DFT results

Ru2Cl5I (Amm2), substitutional Mn on the Ru site, 1-in-8 replacement by rVV10 (remark: doubtful) -> total spin magnetic moment of the cell 2.245 μ_B
MnBi2S4 (P-1), substitutional Sb on the Mn site (site 2 of 2), 1-in-4 replacement by DFT-PBEsol (remark: not the ground state; doubtful: it relaxed to a cell whose proportions differ from the given one's by over 8%) -> total spin magnetic moment of the cell 14.61 μ_B, max. atomic spin moment ms 4.171 μ_B
Rh3Pt (Pm-3m), substitutional Fe on the Rh site, 1-in-24 replacement by DFT-PBEsol (remark: doubtful) -> total spin magnetic moment of the cell 1.417 μ_B
CsCu3O2 (P-3m1), substitutional Pt on the Cu site, 11.1% Pt doping by r2SCAN+rVV10 (remark: doubtful: the moment doesn't fit the electron count, so bands are partly filled on this k-mesh) -> total spin magnetic moment of the cell 0.825 μ_B, max. atomic spin moment ms 0.221 μ_B
epsilon-Fe, Si on a lattice site, 1-in-36 replacement by DFT-PBEsol (remark: doubtful: the cells may be in different spin or electronic states, so their differences needn't come from the stated change) -> total spin magnetic moment of the cell 3.511 μ_B
Co5CuAl6 (Cmmm), substitutional Mn on the Co site (site 3 of 3), 20% Mn doping by DFT-PBEsol (remark: doubtful) -> total spin magnetic moment of the cell 0.310 μ_B
Co3InN (Pm-3m), substitutional Cd on the In site, 1-in-7 replacement by DFT-HSE06 (remark: doubtful: the cells may be in different spin or electronic states, so their differences needn't come from the stated change) -> total spin magnetic moment of the cell 27.14 μ_B, max. atomic spin moment ms 1.512 μ_B
In3Ga3Al2P8 (Pm), substitutional Si on the Ga site (site 1 of 3), 1-in-6 replacement by DSH (remark: doubtful) -> total spin magnetic moment of the cell 0.000 μ_B, max. atomic spin moment ms 0.000 μ_B